compound; symmetry; method; mean interband ε2 from 800 to 2500 nm
Hf3NiCu2Zn3; P-62m; r²SCAN; 30
ScRh2Ge; I4/mmm; r²SCAN; 13
Nb5P4; I4/m; r²SCAN; 37
TbAl3; R-3m; r²SCAN; 34
Y6PtAs2S3; C2/m; r²SCAN; 22
TiMoRe; Cmcm; r²SCAN; 30
WRu3; Pmmn; r²SCAN; 56
Ag3Zn2; Fdd2; r²SCAN; 34